Crystal; Space group; System; Functional; Remark; Result; lab value
tetragonal Nb₅Se₂; I4/mmm, No. 139; -; MS-B86bl; -; density of states N(E) averaged over approximately E_F ± 0.2 eV 0.773 states/eV per atom; -
orthorhombic copper germanium sulphide (Cu₂GeS₃); Imm2, No. 44; P replacing S (next to 3 Cu and 1 Ge), sublattice concentration 1/15; HSE06 hybrid DFT; -; density of states N(E) averaged over approximately E_F ± 0.4 eV 0.104 states/eV per atom; -
(11-20) hexagonal SrCuP surface; P-6m2, No. 187; d_slab = 10.1 Å; DFT (PBEsol); -; CBM depth below vacuum 3.11 eV; -
(001) rutile hafnium dioxide surface; -; d_slab = 8.0 Å; DFT (PBEsol); -; computed direct band gap 3.282 eV; bulk HfO2 (phase not stated): smallest direct gap = 5.9 eV
tetragonal Zr₅Ru; P4/mmm, No. 123; neutral vacancy on the Zr sublattice (site 1 of 3), periodic cell with 24 atoms; r2SCAN+SOC; doubtful: the average over energy may be far from the value at the Fermi level itself, and can even change the other way; density of states N(E) averaged over approximately E_F ± 0.4 eV 1.068 states/eV per atom; -
AuAlS2; P2/c; (110) surface, 12.6 Å film; HSE06 hybrid DFT; -; ionisation energy 6.53 eV; -
TaNi9Sb2; P4/mmm; neutral Ni vacancy (site 1 of 4), 48-atom cell, from the pure elements; r2SCAN meta-GGA; -; formation energy 2.03 eV; -
Ti₃In₃Al₂; -; slab cut parallel to the (10-10) plane, thickness: approx. 13 Å, indexing: ordered cell, substitution: Rh for outermost Al; SOGGA; -; computed band-gap energy 0.00 eV; -
rhombohedral Hf₂NiAl₃; R-3m, No. 166; Nb replacing Hf, sublattice concentration 1/8; r2SCAN meta-GGA; -; density of states N(E) averaged over approximately E_F ± 0.4 eV 0.715 states/eV per atom; -
(100) tetragonal Rb₂NiBr₅ surface; I4mm, No. 107; d_slab = 7.4 Å; HISS; -; magnetic moment per atom 0.12 μB/atom; -
trigonal RbMoTeO₆; P312, No. 149; -; PET-MAD-S 1.6 (machine-learned potential); -; lowest Γ-point phonon frequency excluding acoustic modes (imaginary reported as negative) 70.06 cm-1; -
Ba2Ga2O5; C2/m; -; SCAN; -; electron effective mass m* 0.36 m₀; -